Computed values

rev-vdW-DF2//r2SCAN+rVV10 run on amorphous SiO2 surface with 4.1 fluorine atoms per square nanometer, etch step (*O)SiF3 + COF2(g) → *OCOF + SiF4(g) (COF2 breaking the last Si-O back bond; once the site has reacted with 2 HF), initial d(Si-F) = 1.56, 1.57, 1.57 Å and d(Si-O) = 1.60 Å at the reacting Si, 1.60 Å bond broken, cell area 1.45 nm² (remark: not checked against measurements; a better way to the gas may need less; one patch of a glass that a learned potential made; one site of one small amorphous model; the surface is metastable, as it has a lower form) finished: desorption energy of the gas-phase product = 0.33 eV
HSE06-D3(BJ)//r2SCAN+rVV10 run on hydroxylated (1-102) surface of α-Al2O3, with terminal and bridging OH at 4.1 and 4.1 nm⁻² respectively, etch step *Al + *OH + HCl(g) → *Al-Cl + H2O(g) (HCl turning OH into H2O), cell area 1.22 nm² (remark: not checked against measurements; a better way to the gas may need less) finished: desorption energy of the gas-phase product = 1.58 eV
rev-vdW-DF2//r2SCAN+rVV10 run on bare bixbyite Y2O3(111), etch step *OH + *OH → *O + H2O(g) (H2O forming from OH and a neighbouring OH; once the site has reacted with 2 HCl), 1.94 nm² cell (remark: not checked against measurements; a better way to the gas may need less) finished: desorption energy of the gas-phase product = 1.27 eV
r2SCAN+rVV10 run on bare tetragonal SrTiO3(001), TiO2-ended, etch step *OH + *OH → *O + H2O(g) (H2O forming from OH and a neighbouring OH; once the site has reacted with 2 HCl), 1.21 nm² cell (remark: not checked against measurements; a better way to the gas may need less) finished: E_des of the gaseous product = 1.34 eV
r2SCAN+rVV10 run on non-crystalline Si3N4 with areal densities of 4.3 fluorine atoms/nm² and 4.3 NH groups/nm², etch step (*N)2(*NH)SiF + HF(g) + HF(g) → (*N)(*NH)SiF2 + *NH + HF(g) (HF breaking the Si-N back bond (to *N), with a second HF as the proton's relay), reacting Si: initial d(Si-F) = 1.59 Å, d(Si-N) = 1.69, 1.80, 1.84 Å, 1.80 Å bond broken, 1.16 nm² supercell (remark: not checked against measurements; a better way to the gas may need less; a ligand bridges two atoms, which the equation doesn't show; its edge-sharing tetrahedra may be unusually reactive; one patch of a glass that a learned potential made; one site of one small amorphous model; the surface is metastable, as it has a lower form) finished: desorption energy of the gas-phase product = 0.56 eV
HSE06-D3(BJ)//r2SCAN+rVV10 run on otherwise pristine GaAs(001)-(2×4)β2, reaction Ga(C2H5)2* → GaC2H5* + H* + C2H4(g) (β-hydride elimination; the group's β H atom goes to a surface As atom that is two bonds from its site) at a threefold atom at the trench's edge and the dimer atom that it bears (Ga-H and As-Ga(C2H5)2), 2.55 nm² supercell (remark: not checked against measurements) finished: product desorption energy = 0.51 eV
r2SCAN+rVV10 run on hydroxylated monoclinic-phase HfO2 (-111), OH site density 2.3 per nm² terminal plus 2.3 per nm² bridging, reaction O-Ta(NMe2)4* + H2O → O-Ta(NMe2)3(OH)* + HNMe2 (co-reactant's ligand exchange; following O-H* + Ta(NMe2)5 → O-Ta(NMe2)4* + HNMe2; the grafted Ta is bonded to one O and one OH of the surface), 1.31 nm² supercell (remark: not checked against measurements; includes a rearrangement after desorption) finished: product desorption energy = -0.78 eV
RPBE//r2SCAN+rVV10 run on α-AlF3(01-12) decorated with a single added AlF3 unit, ligand transfer F* + CCl4 → Cl* + CFCl3, which hands Cl to the added Al atom (originally bonded to 5 F), 1.92 nm² supercell (remark: not checked against measurements; includes a rearrangement after desorption) finished: E_des of the gaseous product = -1.15 eV
rev-vdW-DF2//r2SCAN+rVV10 run on amorphous AlOF (a-AlOF), ligand transfer F* + SiHCl(CH3)2 → H* + SiFCl(CH3)2, which hands H to a top Al atom (originally bonded to 4 F and 2 O), 1.39 nm² supercell (remark: not checked against measurements; includes a rearrangement after desorption; one site of one small amorphous model; the starting site has a lower form) finished: E_des of the gaseous product = -0.25 eV
RPBE//r2SCAN+rVV10 run on hydroxyl-covered β-Ga2O3(010) surface bearing 5.8 terminal and 5.8 bridging OH groups nm⁻², reaction O-SnMe(NMe2)2* + H2O → O-SnMe(NMe2)(OH)* + HNMe2 (co-reactant's ligand exchange; following O-H* + SnMe(NMe2)3 → O-SnMe(NMe2)2* + HNMe2; the grafted Sn is bonded to one O and one OH of the surface), 1.37 nm² supercell (remark: not checked against measurements; includes a rearrangement after desorption) finished: product desorption energy = -1.23 eV
r2SCAN+rVV10 run on (110) RuAl with 4.0 Cl nm⁻² on its terrace, etch step *RuCl + *Cl → RuCl2(g) (the Ru is an adatom, and takes Cl from the terrace), 1.00 nm² supercell (remark: not checked against measurements; its electronic state is in doubt; r2SCAN+rVV10's magnetism here may be an artefact; the open-shell product is less sure; the product is barely a minimum) finished: E_des of the gaseous product = 4.02 eV
r2SCAN+rVV10 run on (10-10) face of AlN with all outermost Al singly NH2-terminated and all outermost N singly H-terminated, reaction NH2* + H2O2 → OOH* + NH3 (surface group's replacement), cell area 0.93 nm² (remark: not checked against measurements; includes a rearrangement after desorption; other bonds change too) finished: gaseous product desorption energy = -0.68 eV
rev-vdW-DF2//r2SCAN+rVV10 run on pristine (110) facet of rutile-phase GeO2, etch step *OH + *OH → *O + H2O(g) (H2O forming from OH and a neighbouring OH; once the site has reacted with 2 HCl), cell area 1.07 nm² (remark: not checked against measurements; a better way to the gas may need less; sensitive to the slab's thickness) finished: desorption energy of the gas-phase product = 1.67 eV
rev-vdW-DF2//r2SCAN+rVV10 run on Si0.5Ge0.5(100), with OH on each dimer's Si and H on its Ge, on alternate sides of the row, etch step (*Ge)2(*GeH)Si(OH) + HF(g) + H2O(g) → (*Ge)(*GeH)SiF(OH) + *GeH + H2O(g) (HF breaking the Si-Ge back bond, with H2O as the proton's relay), at the Si that starts bonded to O at 1.66, Ge at 2.39, Ge at 2.39 and Ge at 2.46 Å, whose 2.39 Å bond breaks, 1.22 nm² cell (remark: not checked against measurements; a better way to the gas may need less; one random arrangement of the alloy) finished: desorption energy of the gas-phase product = 0.55 eV
ωB97M-V//r2SCAN+rVV10 run on bare NiO(100), etch step *OH + *OH → *O + H2O(g) (H2O forming from OH and a neighbouring OH; once the site has reacted with 2 HBr), 1.38 nm² cell (remark: not checked against measurements; includes a rearrangement after desorption; no Hubbard U; other bonds change too) finished: E_des of the gaseous product = -0.20 eV
RPBE//r2SCAN+rVV10 run on otherwise clean GaN(10-10), reaction Al(CH3)2* + H* → AlCH3* + CH4(g) (elimination from an adsorbed fragment; the group's CH3 leaves with the other site's H) at two bonded surface atoms (Ga-H and N-Al(CH3)2), 1.32 nm² cell (remark: not checked against measurements; the surface rearranged as it relaxed) finished: product desorption energy = -0.15 eV
HSE06-D3(BJ)//r2SCAN+rVV10 run on Ge(111), with one H on each top Ge atom, etch step (*Ge)3GeH + Br(g) → (*Ge)3Ge• + HBr(g) (Br• taking H), 1.25 nm² cell (remark: not checked against measurements) finished: desorption energy of the gas-phase product = 0.31 eV
r2SCAN+rVV10 run on (001) SnF4 surface, ligand transfer F* + BCl3 → Cl* + BFCl2, which hands Cl to a top Sn atom (originally bonded to 6 F; already with 2 Cl in place of as many F), 1.65 nm² supercell (remark: not checked against measurements; includes a rearrangement after desorption; the product has a lower form) finished: E_des of the gaseous product = -0.01 eV
rev-vdW-DF2//r2SCAN+rVV10 run on bare cubic TaN(100), distorted, etch step *NH2 + *NH → *N + NH3(g) (NH3 forming from NH2 and a neighbouring NH; once the site has reacted with 3 HCl), 1.54 nm² supercell (remark: not checked against measurements; a better way to the gas may need less; its electronic state is in doubt; other bonds change too; the ideal slab's distortion is peculiar to this cell; the reference surface relaxed to a lower form) finished: E_des of the gaseous product = 1.87 eV
r2SCAN+rVV10 run on H-passivated Si(100)-(2×1), each dimer atom bonded to one H, reaction Si-H* + VOCl3 → Si-VOCl2* + HCl (ligand exchange on a hydrogen-ended surface), 1.18 nm² supercell (remark: not checked against measurements; includes a rearrangement after desorption) finished: product desorption energy = -0.20 eV
r2SCAN+rVV10 run on clean IrO2(110), etch step *Ir + *OH + HBr(g) → *Ir-Br + H2O(g) (HBr turning OH into H2O; once the site has reacted with 1 HBr), 1.20 nm² supercell (remark: not checked against measurements; a better way to the gas may need less) finished: E_des of the gaseous product = 2.66 eV